Relaxed structures from a DFT study of these cases:
- MoO2Cl2 adsorbed on a full inhibitor layer of (dimethylamino)trimethylsilane (bound by SiMe3(NMe2) + H* → SiC3H9* + C2H7N; 3.3 per nm²) on Si0.5Ge0.5(100), with OH on each dimer's Si and H on its Ge, on alternate sides of the row
- the reaction MoO2Cl2 → MoOCl2(H)* + O* (in which the surface's Si-Ge bond parts, with what it took from the surface in brackets) at a full inhibitor layer of (dimethylamino)trimethylsilane (bound by SiMe3(NMe2) + H* → SiC3H9* + C2H7N; 3.3 per nm²) on Si0.5Ge0.5(100), with OH on each dimer's Si and H on its Ge, on alternate sides of the row
- the reaction O-[C3H9Si]* + MoO2Cl2 → O-MoOCl2(O[C3H9Si])* at a full inhibitor layer of (dimethylamino)trimethylsilane (bound by SiMe3(NMe2) + H* → SiC3H9* + C2H7N; 3.3 per nm²) on Si0.5Ge0.5(100), with OH on each dimer's Si and H on its Ge, on alternate sides of the row
- MoO2Cl2 adsorbed on a full inhibitor layer of (dimethylamino)trimethylsilane (bound by SiMe3(NMe2) + H* → SiC3H9* + C2H7N; 3.3 per nm²), less one molecule per cell, on Si0.5Ge0.5(100), with OH on each dimer's Si and H on its Ge, on alternate sides of the row
- the reaction O-H* + MoO2Cl2 → O-MoO2Cl* + HCl at a full inhibitor layer of (dimethylamino)trimethylsilane (bound by SiMe3(NMe2) + H* → SiC3H9* + C2H7N; 3.3 per nm²), less one molecule per cell, on Si0.5Ge0.5(100), with OH on each dimer's Si and H on its Ge, on alternate sides of the row
- the reaction MoO2Cl2 → MoOCl2(H)* + O* (in which the surface's Si-Ge bond parts, with what it took from the surface in brackets) at a full inhibitor layer of (dimethylamino)trimethylsilane (bound by SiMe3(NMe2) + H* → SiC3H9* + C2H7N; 3.3 per nm²), less one molecule per cell, on Si0.5Ge0.5(100), with OH on each dimer's Si and H on its Ge, on alternate sides of the row
- the reaction O-[C3H9Si]* + MoO2Cl2 → O-MoOCl2(O[C3H9Si])* at a full inhibitor layer of (dimethylamino)trimethylsilane (bound by SiMe3(NMe2) + H* → SiC3H9* + C2H7N; 3.3 per nm²), less one molecule per cell, on Si0.5Ge0.5(100), with OH on each dimer's Si and H on its Ge, on alternate sides of the row

They can include metastable forms and reference structures, such as a clean host or a free molecule. Learned potentials proposed many of the starting structures, and made any amorphous part.

A slab (C9ClGe28H47MoO6Si31), relaxed in r2SCAN+rVV10 with the first 32 atoms held:
123
Lattice="11.0667 0 0 0 11.0667 0 0 0 27.5" pbc="T T F"
H 3.598 0.842 6.015
H 9.121 0.841 6.005
H 4.704 1.916 6.021
H 10.257 1.954 6.036
H 0.807 3.582 6.037
H 6.372 3.599 6.016
H 1.93 4.685 6.029
H 7.483 4.721 6.046
H 9.133 6.326 6.044
H 3.584 6.371 6
H 4.724 7.489 6.036
H 10.237 7.505 6.044
H 0.831 9.102 6.049
H 6.342 9.119 6.042
H 1.928 10.234 6.016
H 7.467 10.225 6.018
Ge 2.767 0 6.959
Ge 8.3 0 6.959
Si 0 2.767 6.959
Ge 5.533 2.767 6.959
Ge 2.767 5.533 6.959
Si 8.3 5.533 6.959
Si 0 8.3 6.959
Si 5.533 8.3 6.959
Si 1.383 1.383 8.343
Ge 6.917 1.383 8.343
Si 4.15 4.15 8.343
Ge 9.683 4.15 8.343
Si 1.383 6.917 8.343
Si 6.917 6.917 8.343
Ge 4.15 9.683 8.343
Ge 9.683 9.683 8.343
Si 2.722 2.81 9.673
Si 0.05 5.514 9.702
Ge 5.542 5.522 9.728
Ge 2.753 8.276 9.737
Si 8.26 8.306 9.685
Si 5.546 11.056 9.714
Ge 11.061 0.045 9.766
Ge 8.335 2.736 9.784
Ge 4.114 1.395 10.99
Ge 9.669 6.906 10.983
Si 1.36 4.123 11.133
Si 6.948 4.15 11.074
Si 1.391 9.691 11.054
Si 9.71 1.403 11.236
Ge 4.157 6.914 11.21
Ge 6.916 9.683 11.157
Si 2.753 11.061 12.345
Ge 5.541 2.767 12.39
Si 8.305 5.539 12.359
Ge 11.051 8.321 12.38
Si 0.025 2.77 12.588
Ge 2.722 5.485 12.604
Si 5.547 8.312 12.596
Ge 8.343 11.063 12.652
Si 1.427 1.272 13.82
Si 6.997 6.864 13.793
Si 4.085 9.757 13.788
Ge 4.234 4.107 13.949
Ge 9.651 4.257 13.893
Ge 1.279 6.954 13.934
Si 9.789 9.622 13.933
Ge 6.833 1.427 13.984
Si 4.933 0.451 15.092
Ge 3.224 2.203 15.092
Ge 7.748 3.368 15.146
Si 6.073 5.154 15.111
Ge 8.776 7.799 15.099
Ge 2.294 8.843 15.071
Si 0.55 10.55 15.121
Si 10.531 6.07 15.224
H 10.674 2.672 16.166
H 2.947 5.146 16.429
H 8.369 0.345 16.47
H 2.817 2.525 16.53
H 8.266 8.192 16.495
H 2.715 8.523 16.511
H 8.117 3.058 16.601
O 5.793 5.712 16.627
O 0.308 10.86 16.706
O 5.147 10.981 16.676
O 10.922 5.708 16.771
C 10.824 2.507 17.237
H 5.209 2.725 17.286
C 8.684 0.284 17.517
H 0.795 2.764 17.464
C 3.129 5.341 17.489
Si 10.479 0.749 17.725
H 2.795 6.362 17.691
H 10.179 3.213 17.76
H 8.04 6.133 17.81
H 10.217 8.584 17.813
Si 4.927 5.123 17.921
H 8.506 10.327 17.857
H 8.027 0.938 18.097
H 2.492 4.66 18.053
C 5.395 3.34 18.172
Si 10.491 6.155 18.316
H 6.455 3.255 18.423
H 0.777 8.233 18.39
Mo 4.497 10.963 18.416
C 10.788 7.978 18.519
O 3.238 1.009 18.565
H 8.544 4.651 18.621
C 8.699 5.733 18.582
H 4.821 2.918 18.999
Cl 3.69 8.96 19.101
H 5.78 7.046 19.247
H 0.533 4.192 19.421
O 5.723 0.355 19.478
C 11.039 0.469 19.472
C 5.393 6.051 19.467
H 8.371 6.144 19.54
H 10.497 8.281 19.528
H 1.025 0.736 19.584
C 0.422 5.259 19.612
H 1.415 5.691 19.744
H 10.914 10.499 19.783
H 6.156 5.508 20.026
H 4.525 6.173 20.119
H 10.456 1.095 20.153
H 10.958 5.367 20.563

A slab (C9Ge28H48O4Si31), relaxed in r2SCAN+rVV10 with the first 32 atoms held:
120
Lattice="11.0667 0 0 0 11.0667 0 0 0 27.5" pbc="T T F"
H 3.598 0.842 6.015
H 9.121 0.841 6.005
H 4.704 1.916 6.021
H 10.257 1.954 6.036
H 0.807 3.582 6.037
H 6.372 3.599 6.016
H 1.93 4.685 6.029
H 7.483 4.721 6.046
H 9.133 6.326 6.044
H 3.584 6.371 6
H 4.724 7.489 6.036
H 10.237 7.505 6.044
H 0.831 9.102 6.049
H 6.342 9.119 6.042
H 1.928 10.234 6.016
H 7.467 10.225 6.018
Ge 2.767 0 6.959
Ge 8.3 0 6.959
Si 0 2.767 6.959
Ge 5.533 2.767 6.959
Ge 2.767 5.533 6.959
Si 8.3 5.533 6.959
Si 0 8.3 6.959
Si 5.533 8.3 6.959
Si 1.383 1.383 8.343
Ge 6.917 1.383 8.343
Si 4.15 4.15 8.343
Ge 9.683 4.15 8.343
Si 1.383 6.917 8.343
Si 6.917 6.917 8.343
Ge 4.15 9.683 8.343
Ge 9.683 9.683 8.343
Si 2.718 2.81 9.675
Si 0.049 5.513 9.702
Ge 5.536 5.529 9.724
Ge 2.752 8.277 9.74
Si 8.26 8.305 9.686
Si 5.544 11.054 9.711
Ge 0.004 0.042 9.768
Ge 8.337 2.737 9.784
Ge 4.106 1.386 10.985
Ge 9.67 6.905 10.986
Si 1.355 4.124 11.137
Si 6.944 4.158 11.061
Si 1.4 9.693 11.069
Si 9.724 1.406 11.231
Ge 4.151 6.911 11.216
Ge 6.911 9.678 11.154
Ge 5.531 2.776 12.358
Si 8.296 5.54 12.357
Ge 11.059 8.313 12.385
Si 2.767 11.057 12.371
Ge 8.348 0.002 12.624
Si 0.032 2.769 12.603
Ge 2.71 5.482 12.615
Si 5.534 8.314 12.6
Si 1.445 1.278 13.848
Si 6.976 6.856 13.788
Si 4.108 9.768 13.827
Ge 6.832 1.437 13.922
Ge 4.214 4.075 13.937
Ge 9.639 4.258 13.896
Si 9.78 9.624 13.913
Ge 1.278 6.958 13.965
Si 5.022 0.44 15.124
Ge 3.278 2.152 15.129
Ge 7.721 3.364 15.128
Si 6.035 5.135 15.089
Ge 8.75 7.811 15.082
Ge 2.304 8.851 15.1
Si 0.539 10.542 15.106
Si 10.496 6.082 15.223
H 10.614 2.63 16.092
H 2.9 5.312 16.16
H 8.353 0.359 16.508
H 8.247 8.209 16.482
H 2.893 2.477 16.58
H 8.043 3.037 16.594
O 5.715 5.679 16.598
H 2.7 8.56 16.558
O 5.372 0.023 16.691
O 0.246 10.837 16.692
O 10.823 5.72 16.786
H 6.303 11.053 16.936
C 10.786 2.507 17.165
C 2.934 5.444 17.245
H 0.757 2.787 17.36
H 2.444 6.396 17.46
C 8.655 0.309 17.561
Si 10.468 0.761 17.703
H 10.14 3.224 17.671
H 2.324 4.65 17.676
H 5.046 2.964 17.938
Si 4.691 5.425 17.876
H 7.945 6.19 17.893
H 10.127 8.565 17.864
H 8.476 10.36 17.924
H 8.028 1.001 18.13
Si 10.399 6.137 18.335
H 8.45 4.616 18.495
H 0.677 8.218 18.465
C 8.61 5.692 18.602
H 4.781 7.788 18.554
C 10.687 7.959 18.578
C 5.12 3.787 18.656
H 6.138 3.798 19.052
C 4.958 6.835 19.059
C 0.024 0.505 19.433
H 0.393 4.135 19.402
H 1.091 0.735 19.489
H 4.441 3.559 19.482
H 5.974 6.846 19.457
C 0.367 5.21 19.581
H 1.394 5.575 19.617
H 8.296 5.973 19.611
H 10.378 8.253 19.585
H 10.95 10.544 19.769
H 4.266 6.772 19.903
H 10.571 1.165 20.133
H 10.995 5.368 20.572

A slab (C9Cl2Ge28H48MoO6Si31), relaxed in r2SCAN+rVV10 with the first 32 atoms held:
125
Lattice="11.0667 0 0 0 11.0667 0 0 0 27.5" pbc="T T F"
H 3.598 0.842 6.015
H 9.121 0.841 6.005
H 4.704 1.916 6.021
H 10.257 1.954 6.036
H 0.807 3.582 6.037
H 6.372 3.599 6.016
H 1.93 4.685 6.029
H 7.483 4.721 6.046
H 9.133 6.326 6.044
H 3.584 6.371 6
H 4.724 7.489 6.036
H 10.237 7.505 6.044
H 0.831 9.102 6.049
H 6.342 9.119 6.042
H 1.928 10.234 6.016
H 7.467 10.225 6.018
Ge 2.767 0 6.959
Ge 8.3 0 6.959
Si 0 2.767 6.959
Ge 5.533 2.767 6.959
Ge 2.767 5.533 6.959
Si 8.3 5.533 6.959
Si 0 8.3 6.959
Si 5.533 8.3 6.959
Si 1.383 1.383 8.343
Ge 6.917 1.383 8.343
Si 4.15 4.15 8.343
Ge 9.683 4.15 8.343
Si 1.383 6.917 8.343
Si 6.917 6.917 8.343
Ge 4.15 9.683 8.343
Ge 9.683 9.683 8.343
Si 2.723 2.808 9.675
Si 0.044 5.521 9.706
Ge 5.54 5.518 9.725
Ge 2.75 8.279 9.73
Si 8.285 8.298 9.688
Si 5.541 11.054 9.72
Ge 11.049 0.05 9.764
Ge 8.335 2.739 9.78
Ge 4.092 1.379 11.008
Ge 9.685 6.909 11.027
Si 1.371 9.682 11.041
Si 1.354 4.128 11.122
Si 6.949 4.148 11.07
Ge 6.953 9.691 11.136
Si 9.709 1.416 11.238
Ge 4.15 6.914 11.196
Si 2.664 0 12.353
Ge 5.554 2.746 12.375
Si 8.283 5.546 12.377
Ge 0.031 8.325 12.44
Si 5.578 8.307 12.533
Si 0.013 2.8 12.585
Ge 2.725 5.472 12.595
Ge 8.366 11.065 12.66
Si 4.138 9.795 13.649
Si 6.963 6.865 13.812
Si 1.379 1.322 13.856
Ge 4.238 4.085 13.905
Ge 9.644 4.279 13.904
Ge 6.849 1.427 13.99
Ge 1.28 6.887 14.011
Si 9.811 9.623 13.956
Si 4.925 0.436 15.034
Ge 3.236 2.204 15.065
Ge 7.739 3.388 15.145
Si 6.021 5.14 15.121
Ge 8.724 7.835 15.099
Ge 2.744 8.528 15.11
Si 10.449 6.098 15.291
Si 0.315 10.809 15.298
O 1.611 9.887 15.813
H 2.779 4.96 16.264
H 2.827 2.558 16.484
H 8.189 8.234 16.477
O 4.986 10.684 16.491
O 10.601 0.206 16.617
H 8.107 3.097 16.601
O 5.644 5.6 16.641
O 10.727 5.757 16.854
H 7.716 0.887 16.962
H 4.171 8.269 16.989
H 5.319 2.613 17.071
H 10.266 3.173 17.189
H 5.347 0.018 17.296
C 2.93 5.113 17.335
Mo 2.986 9.372 17.497
H 2.591 6.121 17.575
H 10.48 8.584 17.746
C 8.131 0.52 17.903
H 2.272 4.416 17.857
Si 4.709 4.913 17.854
Si 9.971 0.818 18.024
C 5.268 3.137 18.031
H 7.775 5.865 17.966
H 7.941 10.511 17.96
H 0.552 2.571 18.15
C 10.528 2.584 18.067
Cl 2.557 0.521 18.206
O 1.958 8.282 18.204
Si 10.188 6.175 18.387
H 6.27 3.124 18.467
C 10 8.023 18.549
H 8.456 4.353 18.574
H 8.95 8.318 18.594
H 7.589 0.991 18.727
H 4.604 2.562 18.681
C 8.502 5.437 18.663
H 10.14 3.088 18.953
Cl 4.688 9.419 19.171
H 5.095 6.877 19.3
H 0.334 10.361 19.401
C 4.994 5.801 19.452
H 10.476 8.337 19.478
C 10.598 0.005 19.584
H 0.636 4.56 19.572
H 1.266 6.214 19.594
C 0.36 5.609 19.653
H 8.17 5.71 19.669
H 5.878 5.436 19.975
H 4.132 5.652 20.109
H 9.793 10.553 20.107
H 10.999 0.772 20.25
H 10.993 5.767 20.645

A slab (C9Ge28H48O4Si31), relaxed in r2SCAN+rVV10 with the first 32 atoms held:
120
Lattice="11.0667 0 0 0 11.0667 0 0 0 27.5" pbc="T T F"
H 3.598 0.842 6.015
H 9.121 0.841 6.005
H 4.704 1.916 6.021
H 10.257 1.954 6.036
H 0.807 3.582 6.037
H 6.372 3.599 6.016
H 1.93 4.685 6.029
H 7.483 4.721 6.046
H 9.133 6.326 6.044
H 3.584 6.371 6
H 4.724 7.489 6.036
H 10.237 7.505 6.044
H 0.831 9.102 6.049
H 6.342 9.119 6.042
H 1.928 10.234 6.016
H 7.467 10.225 6.018
Ge 2.767 0 6.959
Ge 8.3 0 6.959
Si 0 2.767 6.959
Ge 5.533 2.767 6.959
Ge 2.767 5.533 6.959
Si 8.3 5.533 6.959
Si 0 8.3 6.959
Si 5.533 8.3 6.959
Si 1.383 1.383 8.343
Ge 6.917 1.383 8.343
Si 4.15 4.15 8.343
Ge 9.683 4.15 8.343
Si 1.383 6.917 8.343
Si 6.917 6.917 8.343
Ge 4.15 9.683 8.343
Ge 9.683 9.683 8.343
Si 2.718 2.811 9.675
Si 0.048 5.515 9.703
Ge 5.538 5.526 9.724
Ge 2.752 8.276 9.739
Si 8.262 8.304 9.687
Si 5.546 11.053 9.712
Ge 0 0.043 9.766
Ge 8.337 2.737 9.784
Ge 4.11 1.389 10.983
Ge 9.671 6.905 10.992
Si 1.354 4.125 11.137
Si 6.946 4.157 11.065
Si 1.395 9.691 11.063
Si 9.722 1.407 11.232
Ge 4.152 6.907 11.212
Ge 6.915 9.68 11.155
Ge 5.538 2.77 12.365
Si 8.296 5.54 12.363
Ge 11.059 8.316 12.39
Si 2.759 11.061 12.355
Ge 8.35 0.003 12.631
Si 0.027 2.773 12.602
Ge 2.713 5.481 12.614
Si 5.539 8.308 12.592
Si 1.444 1.281 13.837
Si 6.979 6.858 13.796
Si 4.103 9.764 13.794
Ge 6.841 1.438 13.937
Ge 4.22 4.076 13.937
Ge 9.638 4.259 13.905
Si 9.783 9.628 13.922
Ge 1.279 6.953 13.965
Si 5.021 0.425 15.093
Ge 3.282 2.146 15.114
Ge 7.723 3.363 15.149
Si 6.036 5.138 15.097
Ge 8.752 7.817 15.091
Ge 2.304 8.858 15.082
Si 0.544 10.554 15.107
Si 10.497 6.086 15.23
H 10.572 2.609 16.09
H 2.864 5.133 16.192
H 8.259 8.22 16.491
H 2.726 8.579 16.543
H 2.898 2.45 16.571
H 8.054 3.029 16.611
O 5.693 5.692 16.6
O 5.472 11.046 16.63
O 0.285 10.855 16.692
H 8.323 0.338 16.815
O 10.829 5.732 16.793
H 4.9 10.409 17.068
C 10.819 2.527 17.152
H 0.787 2.854 17.27
C 2.927 5.372 17.257
H 2.484 6.362 17.387
H 10.178 3.237 17.676
C 8.777 0.318 17.81
Si 10.576 0.789 17.757
H 5.113 2.882 17.793
H 2.294 4.653 17.777
H 10.209 8.598 17.84
Si 4.689 5.335 17.87
H 7.954 6.258 17.912
H 8.639 10.377 18.209
Si 10.412 6.165 18.34
H 8.197 1.003 18.435
H 8.445 4.673 18.497
H 0.74 8.205 18.462
C 5.16 3.666 18.553
C 8.617 5.746 18.612
C 10.741 7.983 18.567
H 4.715 7.651 18.702
H 6.18 3.685 18.946
C 4.928 6.673 19.141
C 0.327 0.578 19.415
H 1.389 0.829 19.352
H 4.492 3.373 19.367
H 0.409 4.158 19.398
H 5.946 6.692 19.532
C 0.364 5.23 19.594
H 8.315 6.023 19.626
H 10.431 8.303 19.566
H 1.385 5.608 19.658
H 0.243 10.62 19.781
H 4.245 6.534 19.984
H 10.939 1.238 20.158
H 10.969 5.365 20.576

A slab (C9Cl2Ge28H48MoO6Si31), relaxed in r2SCAN+rVV10 with the first 32 atoms held:
125
Lattice="11.0667 0 0 0 11.0667 0 0 0 27.5" pbc="T T F"
H 3.598 0.842 6.015
H 9.121 0.841 6.005
H 4.704 1.916 6.021
H 10.257 1.954 6.036
H 0.807 3.582 6.037
H 6.372 3.599 6.016
H 1.93 4.685 6.029
H 7.483 4.721 6.046
H 9.133 6.326 6.044
H 3.584 6.371 6
H 4.724 7.489 6.036
H 10.237 7.505 6.044
H 0.831 9.102 6.049
H 6.342 9.119 6.042
H 1.928 10.234 6.016
H 7.467 10.225 6.018
Ge 2.767 0 6.959
Ge 8.3 0 6.959
Si 0 2.767 6.959
Ge 5.533 2.767 6.959
Ge 2.767 5.533 6.959
Si 8.3 5.533 6.959
Si 0 8.3 6.959
Si 5.533 8.3 6.959
Si 1.383 1.383 8.343
Ge 6.917 1.383 8.343
Si 4.15 4.15 8.343
Ge 9.683 4.15 8.343
Si 1.383 6.917 8.343
Si 6.917 6.917 8.343
Ge 4.15 9.683 8.343
Ge 9.683 9.683 8.343
Si 2.714 2.808 9.672
Si 0.047 5.513 9.711
Ge 5.532 5.536 9.718
Ge 2.745 8.283 9.737
Si 8.266 8.3 9.684
Si 5.547 11.05 9.716
Ge 0.006 0.041 9.77
Ge 8.346 2.734 9.78
Ge 4.097 1.382 10.981
Si 6.954 4.167 11.036
Ge 9.665 6.906 11.002
Si 1.349 4.11 11.144
Si 1.393 9.689 11.08
Si 9.74 1.415 11.235
Ge 4.134 6.912 11.206
Ge 6.931 9.676 11.154
Ge 5.539 2.788 12.31
Si 8.296 5.525 12.365
Ge 11.057 8.312 12.414
Si 2.754 11.057 12.381
Ge 8.377 0.013 12.625
Si 0.035 2.765 12.642
Ge 2.697 5.476 12.607
Si 5.538 8.305 12.57
Si 6.953 6.842 13.769
Si 4.129 9.763 13.789
Si 1.467 1.277 13.906
Ge 6.845 1.466 13.857
Ge 4.225 4.071 13.89
Ge 9.63 4.259 13.934
Ge 1.241 6.914 13.988
Si 9.791 9.641 13.956
Si 5.096 0.424 15.061
Ge 3.336 2.166 15.126
Ge 7.705 3.351 15.138
Si 6.003 5.131 15.09
Ge 8.687 7.845 15.057
Ge 2.379 8.766 15.054
Si 0.634 10.476 15.15
Si 10.407 6.121 15.276
H 2.736 5.231 16.119
H 8.12 8.238 16.422
H 2.921 2.615 16.528
H 2.787 8.457 16.5
O 5.813 11.013 16.471
H 8.052 2.952 16.576
O 5.585 5.672 16.575
H 10.458 1.888 16.807
O 0.446 10.618 16.806
O 10.587 5.836 16.879
C 2.775 5.437 17.193
H 5.246 10.634 17.152
H 2.3 6.407 17.356
H 7.808 0.551 17.727
H 10.34 3.409 17.674
H 2.156 4.684 17.683
Cl 3.11 0.074 17.776
C 10.611 2.36 17.78
Si 4.529 5.423 17.837
H 5.001 2.985 17.893
H 7.631 5.495 17.896
H 9.898 8.585 17.92
H 0.622 2.342 17.993
Si 9.958 6.125 18.399
H 8.463 4.083 18.541
H 4.565 7.792 18.511
H 7.255 1.945 18.648
C 4.938 3.788 18.633
C 8.377 5.165 18.625
H 8.392 8.028 18.626
Mo 1.003 10.525 18.601
C 7.892 1.06 18.688
C 9.477 7.911 18.665
O 1.198 8.904 18.929
C 4.786 6.844 19.009
Si 9.645 1.467 19.113
H 5.894 3.835 19.159
O 10.403 11.023 19.211
H 4.17 3.497 19.355
H 5.813 6.885 19.379
H 7.485 0.395 19.456
H 0.511 4.578 19.496
H 7.977 5.395 19.619
C 0.186 5.611 19.632
H 1.062 6.259 19.568
H 9.817 8.251 19.646
H 4.119 6.766 19.872
Cl 1.835 0.49 20.539
H 10.847 5.702 20.644
C 9.779 2.292 20.772
H 9.196 3.216 20.776
H 10.809 2.535 21.03
H 9.379 1.639 21.551
